Calculated properties

DFT (r2SCAN) gives V5In (Cmmm, orthorhombic) an elastic constant C11 of 273 GPa, an elastic constant C12 of 48.8 GPa, an elastic constant C13 of 98.3 GPa, an elastic constant C22 of 219 GPa, an elastic constant C23 of 95.0 GPa and an elastic constant C33 of 228 GPa.
r²SCAN+rVV10 gives Rb2Ca3Br8 (C2/m) an elastic constant C44 of 5.8 GPa, an elastic constant C55 of 7.8 GPa, an elastic constant C66 of 1.1 GPa, an elastic constant C15 of -1.4 GPa, an elastic constant C25 of 0.7 GPa and an elastic constant C35 of 1.3 GPa.
r²SCAN+U predicts that LaTiSiO5 (C2/c) has an elastic constant C46 of 27.0 GPa.
r²SCAN+rVV10 predicts that Ag2HgSiTe3Se (Cm, monoclinic) has an elastic constant C44 of 17.8 GPa, an elastic constant C55 of 19.7 GPa, an elastic constant C66 of 8.8 GPa, an elastic constant C15 of -0.5 GPa, an elastic constant C25 of 1.5 GPa and an elastic constant C35 of 0.0 GPa.